DFT results

Crystal & Space group & System & Functional & Remark & Result \\
\hline
BaCaSn & Pnma & - & HSE & - & volume per atom 38.4 Å³ per atom \\
ZrTi3Mn2 & P4/mmm & - & HISS & - & calculated electronic band gap 0.00 eV \\
Fr$_2$TlRhF$_6$ & Fm$\bar{3}$m, #225 & (110) facet, slab thickness = 13.1 Å & r²SCAN+SOC & - & calculated lowest direct bandgap 1.863 eV \\
Al$_4$Si$_4$Te$_3$Se & Pm, #6 & - & mTASK & doubtful & electron effective mass m* 0.62 mₑ \\
BaSr3Ca2Tc2O12 & P-4 & - & SevenNet-0 (machine-learned potential) & - & formation energy per atom -2.45 eV/atom \\
VPd & P4/nmm, #129 & (001) facet, slab thickness = 17.8 Å & LDA & - & E$_{vac}$ − E$_F$ 5.01 eV \\
CuN$_3$C$_3$H$_4$Cl & P$\bar{1}$, #2 & - & rVV10 & - & unit-cell edge length a 6.586 Å; b lattice parameter 6.656 Å; lattice parameter c 6.706 Å \\
RuPt$_9$Pd$_2$ & P4/mmm, #123 & point defect Au$_{Pt}$ (site 1 of 4), sublattice concentration 1/18 & r²SCAN+D3(BJ)+SOC & - & substitutional energy 0.57 eV \\